* CeCuNTe (space group P4/nmm, No. 129): r2SCAN meta-GGA Bader volume averaged over Ce sites 18.3 Å^3, Bader volume averaged over Cu sites 14.4 Å^3, Bader volume averaged over N sites 13.2 Å^3, Bader volume averaged over Te sites 31.5 Å^3
* BaSrBiO4 (space group I4mm, No. 107): r2SCAN meta-GGA Bader volume averaged over Ba sites 24.9 Å^3, Bader volume averaged over Sr sites 18.8 Å^3, Bader volume averaged over Bi sites 14.0 Å^3, Bader volume averaged over O sites 16.4 Å^3
* ZrNiBN (space group P4/nmm): r2SCAN meta-GGA Bader volume averaged over Zr sites 11.4 Å^3, Bader volume averaged over Ni sites 10.6 Å^3, Bader volume averaged over B sites 6.3 Å^3, Bader volume averaged over N sites 12.3 Å^3
* strontium disulfide (space group Immm, No. 71): r2SCAN+rVV10 Bader volume averaged over Sr sites 19.1 Å^3, Bader volume averaged over S sites 29.8 Å^3
* Ba3Pd4Zn7 (space group C2/m, No. 12): r2SCAN meta-GGA Bader volume averaged over Ba sites 27.8 Å^3, Bader volume averaged over Pd sites 24.1 Å^3, Bader volume averaged over Zn sites 18.3 Å^3
* Ag3Sb3O6(PO4)2 (space group P21/c, No. 14): r2SCAN meta-GGA Bader volume averaged over Ag sites 18.2 Å^3, Bader volume averaged over Sb sites 8.8 Å^3, Bader volume averaged over P sites 2.8 Å^3, Bader volume averaged over O sites 13.4 Å^3
* CoPd2Sn6 (space group P21/c, No. 14): r2SCAN meta-GGA Bader volume averaged over Co sites 14.2 Å^3, Bader volume averaged over Pd sites 20.4 Å^3, Bader volume averaged over Sn sites 22.7 Å^3
* MnIn2OsO8 (space group Cmmm): r2SCAN+U Bader volume averaged over Mn sites 8.8 Å^3, Bader volume averaged over In sites 11.4 Å^3, Bader volume averaged over Os sites 9.4 Å^3, Bader volume averaged over O sites 12.8 Å^3
* Sc2CrFe5B2 (space group P4212, No. 90): r2SCAN meta-GGA Bader volume averaged over Sc sites 10.0 Å^3, Bader volume averaged over Cr sites 13.1 Å^3, Bader volume averaged over Fe sites 13.5 Å^3, Bader volume averaged over B sites 10.1 Å^3
* GdCu2O4 (space group I41/a, No. 88): r2SCAN meta-GGA Bader volume averaged over Gd sites 13.7 Å^3, Bader volume averaged over Cu sites 9.3 Å^3, Bader volume averaged over O sites 11.4 Å^3
* Pb2In3SbS8 (space group R3m, No. 160): r2SCAN+rVV10 Bader volume averaged over Pb sites 30.1 Å^3, Bader volume averaged over In sites 15.2 Å^3, Bader volume averaged over Sb sites 31.3 Å^3, Bader volume averaged over S sites 29.9 Å^3
* KAg3TiS4 (space group P-43m, No. 215): r2SCAN+rVV10 Bader volume averaged over K sites 23.3 Å^3, Bader volume averaged over Ag sites 24.3 Å^3, Bader volume averaged over Ti sites 9.8 Å^3, Bader volume averaged over S sites 30.7 Å^3
* Ta2RhPt (space group P4/mmm, No. 123): r2SCAN meta-GGA Bader volume averaged over Ta sites 13.6 Å^3, Bader volume averaged over Rh sites 16.7 Å^3, Bader volume averaged over Pt sites 19.5 Å^3
* Ca5AuZn4 (space group P4/mmm, No. 123): r2SCAN meta-GGA Bader volume averaged over Ca sites 15.1 Å^3, Bader volume averaged over Au sites 34.9 Å^3, Bader volume averaged over Zn sites 32.9 Å^3
* Sc7Ru2Se2 (space group Imm2, No. 44): r2SCAN meta-GGA Bader volume averaged over Sc sites 13.1 Å^3, Bader volume averaged over Ru sites 35.5 Å^3, Bader volume averaged over Se sites 29.4 Å^3
* V5RhGe2 (space group P-4m2, No. 115): r2SCAN meta-GGA Bader volume averaged over V sites 11.0 Å^3, Bader volume averaged over Rh sites 17.6 Å^3, Bader volume averaged over Ge sites 16.7 Å^3